DFT results

monoclinic CdTi$_2$I$_4$ [C2/m], (001) biaxial strain, ε = -0.8% | PBEsol | energy difference ΔE with respect to the unstrained lattice: 0.951 meV atom⁻¹ | half-trace of the in-plane stress tensor (compression negative): -0.363 GPa